First-principles data

With DFT (PBEsol), we obtain for Ti3Zr3Au2 (space group R32) (on the lattice of Ti3Nb3Au2) a calculated E_gap of 0.0 eV.

Calculations on Zr2AuB2 (space group Cmmm) with HISS yield a calculated E_gap of 0.0 eV.

With MS-B86bl, we obtain for Cs6OPo2 (space group P-3m1) a calculated E_gap of 1.8 eV.

Calculations on ordered Sn₀.₅Ge₀.₅O₂ (space group I4̄m2) (at 5 gigapascals) with HSE06 hybrid DFT yield a calculated E_gap of 3.4 eV.

Calculations on CuV₃ (space group Cmmm) (at 20 gigapascals) with HSEsol yield a calculated E_gap of 0.0 eV.

Calculations on Ag2CuAl (space group P2/m) with HSE06 hybrid DFT yield a calculated E_gap of 0.0 eV.

With DFT-LDA, we obtain for AlHf₄SiC₂ (space group P6̄m2) (using the Ti₄AlSiC₂ cell parameters) a calculated E_gap of 0.0 eV.

Calculations on Cs2KNaOI2 (space group Immm) (-2.4% biaxial strain in the (001) plane) with B3LYP+SOC yield a calculated E_gap of 3.2 eV.

With DFT-LDA, we obtain for As₂OSe₂ (space group C2/m) a calculated E_gap of 0.4 eV.

Calculations on LaHS2 (space group P21/m) (-3% uniaxial strain along [100]) with HSE06 hybrid DFT yield a calculated E_gap of 3.4 eV.

With HSE06 hybrid DFT, we obtain for Ga₄NP₂As (space group Pmm2) a calculated E_gap of 0.9 eV.

As measured, GeTe (amorphous) has an optical gap of 0.5 eV (300 K, photon energy where absorption coefficient is 100 cm-1, optical absorption). Calculations on GeTe (space group I4/m) with HSE06 hybrid DFT yield a calculated E_gap of 0.6 eV.

With HSEsol, we obtain for ordered Mg₀.₂₅Cd₀.₂₅Zn₀.₅S (space group Cm) a calculated E_gap of 3.0 eV.

With HSE06 hybrid DFT, we obtain for Zn₅Sr (space group P6/mmm) (using the SrPt₅ cell parameters) a calculated E_gap of 0.0 eV.

With HISS+SOC, we obtain for Zr₄CO₃ (space group Pm3̄m) a calculated E_gap of 0.0 eV.

Calculations on CaRbCsH₄ (space group I4mm) with ωB97X yield a calculated E_gap of 9.0 eV.

Calculations on InAg₂BS₄ (space group I4̄) with HSE06 hybrid DFT yield a calculated E_gap of 2.2 eV.

With HSE06 hybrid DFT, we obtain for Ga₂Se₂Te (space group I4₁md) a calculated E_gap of 2.6 eV.

With WC, we obtain for AuCs₃I₂ (space group I4/mmm) a calculated E_gap of 3.0 eV.

With r²SCAN+SOC, we obtain for GaTaSeCl₄ (space group C2) a calculated E_gap of 2.0 eV.

With HISS+SOC, we obtain for Y₂CaSbN (space group P4/mmm) a calculated E_gap of 0.0 eV.

In experiments on unstrained TiO2 (anatase, I41/amd), the band gap is 3.2 eV (bulk value). Calculations on ramsdellite TiO₂ (space group Pnma) ((100)-plane biaxial strain: -1.2%) with DD-RSH-CAM yield a calculated E_gap of 5.3 eV.

Calculations on BiPbO₂F (space group P2₁/m) (ε_[001] = -0.75%, uniaxial) with DD-r²SCANH yield a calculated E_gap of 4.0 eV.

Calculations on Al₂InN₃ (space group Cmc2₁) with DFT-LDA yield a calculated E_gap of 2.5 eV.

Calculations on Ti₂HfS₅Se (space group P3m1) with HSE06+D3(BJ) (remark: doubtful) yield a calculated E_gap of 0.2 eV.

With HSE06 hybrid DFT, we obtain for GaCuMg₄ (space group I422) a calculated E_gap of 0.0 eV.

With r2SCAN meta-GGA, we obtain for TaRhIr2 (space group P4/mmm) a calculated E_gap of 0.0 eV.

Calculations on ordered Hg₀.₄Zn₀.₆S₀.₈Se₀.₂ (space group Imm2) with HSE06 hybrid DFT yield a calculated E_gap of 1.5 eV.

Calculations on ordered Cd₀.₅Hg₀.₅S (space group R3m) (at 4.5 gigapascals) with HSE06 hybrid DFT yield a calculated E_gap of 1.1 eV.

Calculations on Ca₂Sr₆N₄Se (space group R3m) ((0001)-plane biaxial strain: +1.6%, cell clamped out of plane) with r²SCANh yield a calculated E_gap of 0.9 eV.

Calculations on CdCu₂GeTeSSe₂ (space group Cm) with DFT (PBEsol) yield a calculated E_gap of 0.0 eV.

Calculations on Zr₂N₂Se (space group P6₃/mmc) with r2SCAN meta-GGA yield a calculated E_gap of 0.7 eV.